{"compound": "C18H12N2O2", "space_group": "No. 5", "method": "PET-OMat-S+D3(BJ) (machine-learned potential)", "lowest zone-centre optic mode frequency (negative when imaginary) [cm^-1]": 62.45}